Calculated properties

DFT (r2SCAN) gives Sr3Ca2Rh2 (C2/m) an electrons per atom (filled shells, Rh 4d) of 9.1 and a band centre from the Fermi level (filled shells, Rh 4d) of -1.52 eV. DFT (r2SCAN) gives InIrO4 (I4_1md, tetragonal) an electrons per atom (filled shells, In 5s) of 0.5, a band centre from the Fermi level (filled shells, In 5s) of -5.81 eV, an electrons per atom (filled shells, In 5p) of 0.6, a band centre from the Fermi level (filled shells, In 5p) of -4.57 eV, an electrons per atom (filled shells, Ir 5d) of 6.4 and a band centre from the Fermi level (filled shells, Ir 5d) of -4.13 eV. r2SCAN+rVV10 predicts that CsRbK2OBr2 (I4mm, tetragonal) has an electrons per atom (filled shells, Cs 5p) of 5.9, a band centre from the valence band top (filled shells, Cs 5p) of -9.19 eV, an electrons per atom (filled shells, Rb 4p) of 6.0, a band centre from the valence band top (filled shells, Rb 4p) of -11.91 eV, an electrons per atom (filled shells, K 3p) of 6.0 and a band centre from the valence band top (filled shells, K 3p) of -13.75 eV. DFT (r2SCAN) predicts that NpAuGa (P6_3/mmc, hexagonal) has an electrons per atom (filled shells, Np 6d) of 2.3, a band centre from the Fermi level (filled shells, Np 6d) of -3.03 eV, an electrons per atom (filled shells, Np 5f) of 4.2, a band centre from the Fermi level (filled shells, Np 5f) of -1.00 eV, an electrons per atom (filled shells, Au 5d) of 9.4 and a band centre from the Fermi level (filled shells, Au 5d) of -5.26 eV. r2SCAN+U gives SrNi4O8 (R-3m, rhombohedral) an electrons per atom (filled shells, Ni 3d) of 8.0, a band centre from the valence band top (filled shells, Ni 3d) of -4.11 eV, an electrons per atom (filled shells, O 2p) of 4.9 and a band centre from the valence band top (filled shells, O 2p) of -3.79 eV. r2SCAN+rVV10 gives C4H10N4O2 (C2/c, monoclinic) an electrons per atom (filled shells, N 2p) of 2.6 and a band centre from the valence band top (filled shells, N 2p) of -5.06 eV. DFT (r2SCAN) gives Sc6C2OS3 (C2/m, monoclinic) an electrons per atom (filled shells, Sc 3d) of 1.7, a band centre from the Fermi level (filled shells, Sc 3d) of -3.52 eV, an electrons per atom (filled shells, C 2p) of 3.5, a band centre from the Fermi level (filled shells, C 2p) of -2.72 eV, an electrons per atom (filled shells, O 2p) of 5.0 and a band centre from the Fermi level (filled shells, O 2p) of -6.00 eV. r2SCAN+rVV10 predicts that CsTlCu2I4 (I222, orthorhombic) has an electrons per atom (filled shells, Cs 5p) of 6.0, a band centre from the valence band top (filled shells, Cs 5p) of -7.83 eV, an electrons per atom (filled shells, Tl 6s) of 2.0, a band centre from the valence band top (filled shells, Tl 6s) of -4.65 eV, an electrons per atom (filled shells, Tl 6p) of 0.9 and an electrons per atom (filled shells, Cu 3d) of 9.8.